DFT results

Within PBEsol on rescaled r2SCAN geometries, the F-N pair (F on Cu's site and interstitial N) in Cu (Fm-3m) (108-site supercell, 3.46 Å apart, sharing 1 host neighbour, N beside 6 Cu) (remark: not checked against measurements) is found to have a binding energy (positive for attraction) of 0.022 eV.
Within r2SCAN+rVV10, initially bare amorphous HfO2, after replacing 2.5 O per nm² by 2 Cl each (1.20 nm² cell) (remark: a rebuilt layer, which a real surface needn't reach; one patch of a glass that a learned potential made) is found to have a vacuum potential energy step change from the unmodified surface, relative to the deep-slab potential of 0.79 eV.
Ga/Ta co-substituted Pca2₁ HfO2 (Ga on 12.5% of cation sites, Ta on 12.5% of cation sites) (zero external stress, one special quasi-random Hf24Ga4Ta4O64 cell, domain-wall-free switching with interchange of the spacer and polar layers) was studied in HSE06 on r2SCAN+rVV10 geometries (remark: not checked against measurements; may be too low, as this method's own top may lie elsewhere), where its ferroelectric switching barrier equals 1.2 meV per formula unit.
the gas-phase reaction Si(nPr)(OMe)3 → SiH(OMe)3 + propene was studied in CCSD(T)//PBE0-D3(BJ) (remark: not checked against measurements), where its one-step activation enthalpy at 298 K equals 327.7 kJ/mol.
A Zn atom (bonded to 4 O; 1.85 Å from the defect) at an O vacancy (charge 0; the missing O was bonded to 1 In, 1 Ga and 1 Zn; nearest metals Ga at 1.6 Å, In at 1.8 Å, Zn at 1.9 Å, Zn at 3.1 Å and Zn at 3.1 Å) in InGaZnO4 (amorphous, low density, 5.53 g/cm³) was studied in r²SCAN (remark: not checked against measurements; a learned potential made the glass; includes a lasting rearrangement of the glass; with the core hole its sign may differ), where its initial-state contribution to the Zn 1s binding energy shift from the average over Zn atoms in the defect-free film equals 0.13 eV and its change in the atom's initial-state Zn 1s binding energy on introducing the defect equals 0.34 eV.
the aqueous equilibrium [LaF3(H2O)5] + F⁻ ⇌ [LaF4(H2O)3]⁻ + 2 H2O was studied in ωB97M-V/C-PCM//B3LYP-D4 with no outer waters (remark: the same calculation in ωB97M-V/SMD missed its lab check), where its log10 of the association constant at 25 °C equals 11.9.
Within PBE0-D3(BJ), the gas-phase reaction SiH3Me → SiHMe + H2 (remark: the same calculation in ωB97M-V missed its lab check; the saddle lies below the separated products) is found to have a one-step activation enthalpy at 298 K of 242.5 kJ/mol and a Δ‡S (one step, 298 K, 1 bar) of 17 J/(mol K).
zinc blende Al0.75Sc0.25N with Gd on 16.7% of the cation sites (stress-free, one quasi-random Al28Sc12Gd8N48 cell) was studied in r2SCAN+rVV10, where its volume/cation equals 24.99 Å³.
Within r2SCAN+rVV10//rev-vdW-DF2, atomic Ni adsorbed on Al/Ni-terminated NiAl(110) precovered with 4.3 CN per nm² (surface cell area 0.94 nm²) (remark: the same calculation in rev-vdW-DF2 missed its lab check on clean surfaces; the search may have missed a lower arrangement of the layer) is found to have an E_f vs. bulk Ni of 0.06 eV and an E_ads − E_ads(clean surface), positive if weaker of -1.14 eV.
Within PBE0-D3(BJ), the gas-phase reaction Ir(allyl)(C2H4)2 → Ir(C2H4)2 + allyl (remark: not checked against measurements) is found to have an enthalpy of bond dissociation at 298 K of 262.2 kJ/mol and a ΔS of reaction at T = 298 K and p = 1 bar of 191 J/(mol K).
the transition state in the aqueous cleavage of the Si-Si bond of Si(SiH3)F2-SiH3 (a cluster model of silicon) by HF (no further explicit waters, etchant at 1 mol/L, direct path with no adduct; at this point: Si-F forms, Si-Si breaks and H transfer) was studied in ωB97M-V/SMD//B3LYP-D4, where its Si-Si WBO (bond to leaving group) equals 0.45, its intrinsic atomic orbital partial charge on the central silicon atom equals 1.35 e, its leaving-silicon IAO charge equals 0.50 e and its WBI of the forming Si–F bond equals 0.22.
the gas-phase ligand exchange WOF4 + AlCl3 → WOClF3 + AlCl2F was studied in collision-limit rate theory on r2SCAN-D4//ωB97X-D3(BJ) (remark: not checked against measurements; no saddle was found, and the real rate may be far lower), where its log10 of an upper bound on the high-pressure-limit rate coefficient in cm³ molecule⁻¹ s⁻¹ at 100 °C equals -9.7, its log10 of an upper bound on the high-pressure-limit rate coefficient in cm³ molecule⁻¹ s⁻¹ at 200 °C equals -9.6, its log10 of an upper bound on the high-pressure-limit rate coefficient in cm³ molecule⁻¹ s⁻¹ at 300 °C equals -9.6 and its log10 of an upper bound on the high-pressure-limit rate coefficient in cm³ molecule⁻¹ s⁻¹ at 400 °C equals -9.6.
Within r2SCAN on HSE06 geometries, Ge replacing Si (GeSi) in sinoite (disilicon dinitride oxide) (charge -1, spin 1/2, about C1 symmetry, nucleus: Si with 1 O at 1.63 Å and 3 N at 1.69 to 1.74 Å, 3.1 Å from the atom with the most spin) (remark: this charge is never the stable one) is found to have a Voronoi atomic spin population ρ of 0.008 electrons.
Within RPBE, the C11b WSi2(110) / 4 atomic planes of bcc Ta(110) / C11b WSi2(110) junction (layers given from bottom to top, coincidence supercell of 3:7:3 surface cells, strain ≤ 1.9%, close-packed directions rotated by 6° then 6° from one crystal to the next) (remark: the same calculation in r2SCAN missed its lab check; an idealized interface) is found to have a work of adhesion of the interface between Ta and the upper WSi2 of 4.04 J/m².
Ti-site co-substituted CaTiO3 perovskite (1 Y + 1 Nb, 8-f.u. cell) (lowest-energy config. found, stress = 0, SG P1, pseudocubic a ≤ b ≤ c) was studied in r2SCAN+rVV10 (remark: this method missed its lab check; the cell is polar, so this may be a frozen ferroelectric's response), where its soft-mode frequency along the a axis equals 56 cm-1, its soft-mode frequency along the b axis equals 64 cm-1, its wavenumber of the soft transverse optical phonon polarised along c equals 85 cm-1, its soft-mode fraction of the ionic dielectric constant along a equals 0.42, its proportion of the ionic dielectric response along b arising from the soft phonon equals 0.53 and its soft-mode share of the c-axis lattice permittivity equals 0.18.
As measured, the (110) surface of Fe (Im-3m) has a work function of 5 eV (single crystal, (110) face, clean surface). The (110) face of iron (Im-3m) (surface relaxed with 1×1 periodicity, 15.8 Å slab terminated at a 1.97 Å interplanar gap) was studied in GGA-PBEsol, where its electron work function equals 4.96 eV.
The reaction AsH3(g) + H* → AsH2* + H2(g) (exchange with a surface group; the two bonds swap partners) at a surface Si atom on H-passivated Si(111) (1.15 nm² supercell) was studied in HSE06-D3(BJ)//r2SCAN+rVV10 with a CCSD(T) cluster correction (remark: not checked against measurements), where its pre-reaction adsorption energy (negative = energetically favorable) equals -0.19 eV, its energy of reaction ΔEr (reactants and products both separated) equals -0.46 eV, its relative energy of the adsorbed product state before desorption (separated reactants = 0) equals -0.52 eV and its gaseous product desorption energy equals 0.05 eV.
Within r2SCAN molecular dynamics, one impact of a neutral 25 eV Ar atom on clean (110)-oriented molybdenum surface (projectile launched perpendicular to the surface, aimed to miss top-layer molybdenum by 0.87 Å and molybdenum 2.1 Å deep by 0.84 Å, 0 K substrate, depths taken from the highest host atom, negative above it) (remark: one trajectory, not a mean) is found to have a ΔE_pot at 35.2 fs of 9.06 eV, a ΔE_pot at 46.3 fs of 9.78 eV, a ΔE_pot at 68.4 fs of 7.19 eV, a ΔE_pot at 78.3 fs of 8.56 eV, a ΔE_pot at 88 fs of 9.97 eV and a ΔE_pot at 107.4 fs of 10.33 eV.
the dissociative (e,2e) reaction of gas-phase ZnCl(NSi2H6) leading to neutral Zn(NSi2H6) and the Cl⁺ ion was studied in PBE0-D3(BJ)//ωB97X-D3(BJ) (remark: not checked against measurements), where its 0 K thermochemical limit for the reaction equals 17.43 eV.
Within CCSD(T)//ωB97X-D3(BJ), the gas-phase ion-pair dissociation e⁻ + VCl2 → VCl⁺ + Cl⁻ + e⁻ (remark: not checked against measurements) is found to have a 0 K thermochemical limit for the reaction of 8.81 eV.
An O atom (bonded to 2 In and 1 Zn; to 3 In and 1 Zn without the defect; 2.40 Å from the defect) at an O vacancy holding one H (charge -1; as H on metal; the missing O was bonded to 3 In and 1 Ga; nearest metals Ga at 1.6 Å, In at 2.2 Å, In at 2.4 Å, In at 2.5 Å and Ga at 3.4 Å) in amorphous multicomponent oxide with In, Ga and Zn cations in a mole ratio of 2:1:2 was studied in HSE06 on r2SCAN geometries (remark: such values missed their lab check; a learned potential made the glass; it may ionize in a larger cell; metals trap two of the electrons, and in HSE06 such forms are almost never as stable as charge +1; includes a lasting rearrangement of the glass), where its ¹⁷O NMR quadrupolar coupling parameter C_Q equals 5.31 MHz.
gaseous HfCp(OH)3 (name: (cyclopentadienyl)trihydroxohafnium) was studied in ωB97M-V//ωB97X-D3(BJ) (remark: the ion is at best metastable), where its Hf 5d contribution to the orbital occupied by the extra electron at the optimized anion geometry equals 57 %, its Hf 6s contribution to the orbital occupied by the extra electron at the optimized anion geometry equals 28 %, its C 2p contribution to the orbital occupied by the extra electron at the optimized anion geometry equals 5 %, its O 2p contribution to the orbital occupied by the extra electron at the optimized anion geometry equals 4 %, its share of the attached electron's orbital in the relaxed anion not accounted for by the isolated atoms' occupied shells equals 5 % and its RMS radius of the excess-electron orbital in the relaxed anion equals 1.9 Å.
Within scalar-relativistic PBE0, an isolated system of one neutral aluminum atom and one neutral yttrium atom (lowest state found, E(AB) − E(A) − E(B)) (remark: not checked against measurements) is found to have an interaction energy at a separation of 1.8 Å of 4.527 eV, an interaction energy at a separation of 2 Å of 1.757 eV, an interaction energy at a separation of 2.2 Å of 0.067 eV and an interaction energy at a separation of 2.4 Å of -0.909 eV.
the gas-phase dissociative ionization e⁻ + Al(NEt2)2 → Al(NEt2) + NEt2⁺ (rearranged) + 2 e⁻ was studied in PBE0-D3(BJ)//ωB97X-D3(BJ) (remark: not checked against measurements), where its 0 K thermochemical limit for the reaction equals 7.09 eV.
Within transition-state theory with Eckart tunneling on PBE0-D3(BJ)//ωB97X-D3(BJ), the gas-phase reaction Si(CH3)3(N(CH3)2) + HOSiH2OSiH2OH → Si(CH3)3(OSiH2OSiH2OH) + HN(CH3)2 (second reactant: a molecular model of a pair of neighbouring silanols; surface modeled: silica) (remark: not checked against measurements; a proton relay through the neighboring OH wasn't searched, and can be far lower; part of the path wasn't followed, so the barrier may be higher) is found to have a log10 of the high-pressure-limit rate constant (cm³ molecule⁻¹ s⁻¹) at 100 °C of -20.9, a log10 of the high-pressure-limit rate constant (cm³ molecule⁻¹ s⁻¹) at 200 °C of -20.2, a log10 of the high-pressure-limit rate constant (cm³ molecule⁻¹ s⁻¹) at 300 °C of -19.8 and a log10 of the high-pressure-limit rate constant (cm³ molecule⁻¹ s⁻¹) at 400 °C of -19.4.
NH adsorbed on the amorphous SiO2 surface carrying 4.1 OH per square nanometre (molecularly adsorbed at 0.69 per nm²) was studied in r2SCAN+rVV10 (remark: one small patch, and a learned potential made the glass; the surface is metastable, as it has a lower form; at best metastable, as a reacted form is lower in r2SCAN+rVV10), where its shortest O-H···N hydrogen bond length, from surface H to acceptor N equals 1.95 Å and its largest-magnitude change in N-H bond length on adsorption (signed) equals -0.006 Å.
the reaction CH2CH* → CH2C* + H* on W(110) was studied in harmonic transition-state theory on rev-vdW-DF2 (remark: this method missed its lab check on barriers), where its log10 of the forward rate coefficient in s⁻¹ at 200 °C equals 6.7, its log10 of the forward rate coefficient in s⁻¹ at 300 °C equals 7.9, its log10 of the forward rate coefficient in s⁻¹ at 400 °C equals 8.8 and its log10 of the reverse rate constant in s⁻¹ at 300 °C, per site at unit coverages equals 5.3.
Within r2SCAN+rVV10, the reaction Si-CH3 + H2O → Si-OH + CH4 of one molecule with one Si-CH3 bond in organosilicate glass (SiCOH) with one methyl group to each Si (modelled as Si22C22O33H66) (at one 1.84 Å bond picked as typical, with the attacked Si bonded to 3 O and 1 C, and the leaving C to 3 H and 1 Si at angles of 111°, 111° and 111° to the bond, in the product) (remark: the glass is a bond-switching model) is found to have a Si–O_mol distance at the attacked Si of 1.63 Å.
Within r2SCAN-D4//ωB97X-D3(BJ), the gas-phase dissociative ionization e⁻ + GaMe2(OAc) → GaMe2 + OAc⁺ (rearranged) + 2 e⁻ (remark: not checked against measurements) is found to have a 0 K thermochemical limit for the reaction of 12.69 eV.
Within PBEsol on HSE06 geometries, the model's only N atom bonded to two Ga, one Al and one H in the Al0.25Ga0.75N in a stack of Al2O3 on (0001) Al0.25Ga0.75N (remark: atoms' shifts narrowly missed their lab check; one small model of the interface; the glass has partly ordered) is found to have an initial-state N 1s binding-energy shift (relative to the mean line inside the Al0.25Ga0.75N) of 0.22 eV.
Within r²SCAN, wurtzite GaN with Be on 18.8% of the cation sites and compensating vacancies on 6.25% of the N sites (stress-free, one quasi-random Ga39Be9N45 cell) (remark: the same calculation in r2SCAN+rVV10 missed its lab check) is found to have an ε∞,⊥ of 5.23 and an electronic dielectric constant along [0001] of 5.36.
the BCl3/NiSi(010) adsorption system, bare substrate, Pnma axes with b < a and b < c (molecularly adsorbed at 0.89 per nm²) was studied in r2SCAN+rVV10 (remark: the thin slab distorts; the surface is metastable, as it has a lower form; at best metastable, as a reacted form is lower in r2SCAN+rVV10), where its slab deformation energy equals 0.26 eV, its distortion energy of the adsorbate, E_dist,ads equals 2.53 eV, its ΔE_int of the deformed adsorbate and slab equals -4.43 eV, its Ec^nl contribution to E_ads equals -0.42 eV, its ZPE change on adsorption equals 0.00 eV and its highest harmonic ν̃ of the adsorbate equals 794 cm-1.